Calculated properties

compound  symmetry  functional  result
Ti₅Ge₃O  P6₃/mcm, no. 193  DFT-r2SCAN  rms vibrational amplitude of titanium along a single axis at T = 298 K 0.064 Å; rms vibrational amplitude of germanium along a single axis at T = 298 K 0.064 Å; rms vibrational amplitude of oxygen along a single axis at T = 298 K 0.074 Å
Pr₂Zn₆Ge₃  P-62m, no. 189  DFT-r2SCAN  rms vibrational amplitude of praseodymium along a single axis at T = 298 K 0.077 Å; rms vibrational amplitude of zinc along a single axis at T = 298 K 0.108 Å; rms vibrational amplitude of germanium along a single axis at T = 298 K 0.080 Å